[r2SCAN with HSE06 band edges] rutile SnO2 (P42/mnm), Ga on Sn's site (remark: this method missed its lab check): most positive stable charge state = 1 e, lowest stable net charge = -1 e